First-principles data

formula & space group & functional & result \\
\hline
ordered CsLaTe1.5S0.5 & #156 & r2SCAN+rVV10 shifted to the HSE06 gap & static refractive index n(0) 2.37; ion-clamped dielectric constant 5.62; 589 nm refractive index 2.62; optical anisotropy Δn in the long-wavelength limit 0.090; optical anisotropy Δn (589 nm) 0.170; energy at which direct absorption first reaches 1 per micrometre 2.64 eV \\
C15H20Cl2NRh & P21/m & r2SCAN+rVV10 & mean N Bader volume 11.8 Å^3; mean H Bader volume 6.4 Å^3; mean Rh Bader volume 14.5 Å^3; mean C Bader volume 9.8 Å^3; mean Cl Bader volume 31.9 Å^3 \\